Computed values

## Al2O3/Al0.25Ga0.75N(0001), Al atom (bonded to 4 N at 1.89 to 1.93 Å; 1.7 Å into the Al0.25Ga0.75N from the interface at the N face (000-1) of Al0.25Ga0.75N) in a stack
hybrid DFT (HSE06) results
remark: one small model of the interface; the glass has partly ordered
ground-state intrinsic atomic orbital charge q_IAO of Al: 1.08 e